DFT results

According to TASK, a near-interface arsenic vacancy at the Al$_2$O$_3$/In$_{0.5}$Ga$_{0.5}$As(001) interface with cation termination (7.9 Å into the In0.5Ga0.5As from interface 1, the upper cation-terminated (001) face of In0.5Ga0.5As against Al2O3) (remark: one site in one model; the same calculation in HSE06 missed its lab check) has a defect transition level (+1/-1) above E$_V$ of In$_{0.5}$Ga$_{0.5}$As of 0.63 eV.